crystal; system; method; intrinsic atomic orbital charge on the central Ge [e]; intrinsic atomic orbital charge on the leaving Si [e]
the intermediate in the aqueous oxidation of the Ge-Si bond of Ge(SiH3)F2-SiH3 (a cluster model of SiGe) by H2O2; "3 further explicit waters, etchant at 1 mol/L, multistep oxidation; at this point: with the bond broken and nothing in its place"; ωB97M-V/SMD//B3LYP-D4; 0.52; 1.02